* TiAlN2 (space group I41/amd), H trapped at a vacancy of N, H next to 3 Ti and 3 Al: r²SCAN ħω_min of the three H normal modes (frozen host) 82 meV, H LVM energy (middle of 3 modes, fixed host) 93 meV, vibrational quantum hν of H in a rigid host (stiffest of three modes) 148 meV